We ran transition-state theory on r²SCAN+rVV10 on the reaction C3H9OSi* + H2O → C3H10OSi + OH* at a full inhibitor layer of hexamethyldisilazane (bound by SiMe3(NHSiMe3) + H* → SiC3H9* + SiC3H11N; 2.5 per nm²) on amorphous HfO2 with 6.7 OH per 100 Å² of surface (1.19 nm² periodic slab, gas held at 10 Pa) (remark: this method missed its lab check on layers' densities and losses; one patch of a glass that a learned potential made) and found that its Arrhenius activation energy of the surface reaction starting from the adsorbed state at 250 °C is 0.97 eV, its log10 of the first-order pre-exponential factor for reaction of the adsorbed species in s⁻¹ at 250 °C is 12.4, its base-10 logarithm of the unimolecular rate constant from the adsorbed state in s⁻¹ at 250 °C is 3.0, its base-10 logarithm of the reverse rate coefficient in s⁻¹ at 250 °C is 9.6, its E_a for desorption of the gaseous product (Arrhenius, 250 °C) is 0.55 eV and its log10 of the frequency factor for desorption of the gaseous product in s⁻¹ at 250 °C is 17.2.